Calculated properties

Ba2SnTe4 (space group I4/mmm) by MACE-MPA-0 (machine-learned potential) -> lowest zone-centre optic mode frequency (negative when imaginary) -35.95 cm^-1
SrMgSe2 (strontium magnesium selenide) (space group R-3m, No. 166), +0.75% biaxial strain in the (0001) plane by PET-OMat-S+D3(BJ) (machine-learned potential) -> volume per atom 24.9 Å³ per atom
TaTiN2 (tantalum titanium nitride) (space group Pmm2, No. 25) by GGA-PBE -> ρ_calc 10.24 g/cm^3, average nearest-neighbour interatomic distance 2.188 Å
SnTiSe4 (tin titanium selenide) (space group I-4, No. 82) by GGA-PBE -> directionally averaged hole effective mass (harmonic mean) 0.705 m_e
Mn2PCl (space group R-3m) by PET-OMat-S (machine-learned potential) (remark: doubtful: it relaxed to a cell whose proportions differ from the given one's by over 8%) -> E_form -0.38 eV/atom
Sr2TiFeO6 (strontium titanium iron oxide) (space group P4/mmm, No. 123), on the lattice of Sr2RuFeO6 by GGA-PBEsol -> magnetic moment 0.34 μ_B/atom
Si2CGe (space group P3m1, No. 156) by GGA-PBEsol -> volume per atom 15.0 Å³ per atom
Pt3IrGeSi3 (space group Pm, No. 6) by GGA-PBE -> E_form -0.63 eV/atom
La4CuInO8 (lanthanum copper indium oxide) (space group C2/m, No. 12) by GGA-PBEsol -> ρ_calc 6.957 g/cm^3, average nearest-neighbour interatomic distance 2.169 Å, lattice constant a 12.41 Å, b 5.560 Å, c 5.963 Å, β angle of the conventional unit cell 91.35 °
Ta2W2Se3STe4, two-dimensional structure by GGA-PBEsol -> electron affinity 5.00 eV
HfSn2N4 (hafnium tin nitride) (space group P21/m, No. 11), at 5 GPa by MACE-MPA-0 (machine-learned potential) -> volume per atom 15.3 Å³ per atom
TaNb2VN4 (tantalum niobium vanadium nitride) (space group R3m, No. 160) by LDA -> mean density of states in a window of roughly ±0.2 eV centred on EF 0.607 states/eV per atom
WO3 (tungstia) (space group Pm-3m, No. 221), -3% uniaxial strain along [001] by vdW-DF-cx -> E(ε) − E(0) 28.47 meV atom⁻¹, uniaxial stress σ (positive in tension) -22.81 GPa
SnGeSb4Te8 (space group P2/m), -1.5% uniaxial strain along [100] by rev-vdW-DF2 -> volume per atom 31.7 Å³ per atom
Pb3STe2 (space group Cmcm) by r²SCAN+rVV10 (remark: doubtful: it includes the strain energy of another functional's geometry) -> E_form -0.52 eV/atom
HfGeO4 (space group P-421m) by GGA-PBEsol -> elastic constant C13 156.0 GPa, elastic constant C33 477.4 GPa, elastic constant C44 117.2 GPa, Hill-averaged Poisson ratio 0.279, longitudinal sound speed in the polycrystalline material 6.862 km s⁻¹, polycrystalline transverse sound velocity 3.799 km s⁻¹
TiCrCN (space group R3m) by r²SCAN (remark: not the ground state) -> E_form -0.94 eV/atom
MgMnF4 (space group Cmmm), +1% uniaxial strain along [010] by BLYP+U -> largest local spin magnetic moment μ_spin 4.693 Bohr magnetons
Al4Ga3As7 (aluminum gallium arsenide) (space group R3m, No. 160), +0.75% shear strain between [1-100] and [0001] by PET-MAD-S 1.6 (machine-learned potential) -> E(ε) − E(0) 0.150 meV atom⁻¹, stress in shear 0.275 GPa
intermetallic GdGaBi2 (space group I-42d, No. 122) by PBE+U -> volume per atom 28.6 Å³ per atom
Ti2CN (space group Pmmn, No. 59), +0.8% uniaxial strain along [100] by GGA-PBEsol -> mean density of states in a window of roughly ±0.2 eV centred on EF 0.285 states/eV per atom, E(ε) − E(0) 0.895 meV atom⁻¹, uniaxial stress σ (positive in tension) 3.874 GPa
Ba2ZrTiO6 (barium zirconium titanium oxide) (space group I4/mmm, No. 139) by r²SCAN -> volume per atom 13.8 Å³ per atom
ZrN (space group P63/mmc) by r²SCAN (remark: without LO-TO splitting) -> highest phonon wavenumber at q = 0 (without LO–TO splitting) 623 cm^-1
SnSiO4 (space group C2, No. 5) by GGA-PBE (remark: doubtful) -> directionally averaged hole effective mass (harmonic mean) 6.438 m_e